With r²SCAN, we obtain for the P42/mnm phase of SnO$_{2}$ containing 1.7×10²¹ molybdenum atoms per cm³ in place of 6.25% of its tin atoms (periodic neutral impurities, r2SCAN lattice of the undoped host, spin-orbit coupling neglected) (remark: not checked against measurements; dopant states pin the Fermi level, so the carrier count is an estimate) a theoretical mean energy of the majority-spin Mo d level in the gap (above the valence band edge) of 1.30 eV, a theoretical bottom of the majority-spin Mo d level in the gap (above the valence band edge) of 1.21 eV, a theoretical top of the majority-spin Mo d level in the gap (above the valence band edge) of 1.36 eV, a filling of the majority-spin Mo d level in the gap of 100 % and a share on Mo of the majority-spin Mo d level in the gap of 76 %.